Computed values

- La-Cu-Zn compound La3Cu4Zn4 [Immm]: r²SCAN mean atoms-in-molecules (AIM) basin volume for La 22.7 Å³, mean atoms-in-molecules (AIM) basin volume for Cu 18.9 Å³, mean atoms-in-molecules (AIM) basin volume for Zn 17.7 Å³
- FLa6N5 [C2/m]: r²SCAN number of electrons in occupied 2p states per F atom 5.5, DOS-weighted average of E − E_F over occupied F 2p states -8.09 eV
- Mg-Pd-Bi compound Mg6PdBi2 [P-62m]: r²SCAN Pd 4d PDOS at E_F (states/eV/Pd atom) 0.068, Bi 6s PDOS at E_F (states/eV/Bi atom) 0.011, Bi 6p PDOS at E_F (states/eV/Bi atom) 0.82
- strontium zinc palladium oxide (Sr3ZnPdO6) [R-3c]: r²SCAN + spin-orbit coupling VB spin splitting 0.00 meV, k-linear spin-splitting coefficient of the valence band 0.00 eV Å, conduction band spin-splitting energy 0.00 meV, coefficient α of the linear-in-k spin splitting in the conduction band 0.00 eV Å